At the r²SCAN+rVV10 level, the InPtTi(3 3 1) surface [F-43m, cubic] shows a specific surface energy of 1.45 J/m2. According to r²SCAN+rVV10, the PtYb3N(1 1 0) surface [Pm-3m, cubic] (another cut) (remark: perhaps lowered by a distortion) has a specific surface energy of 1.32 J/m2.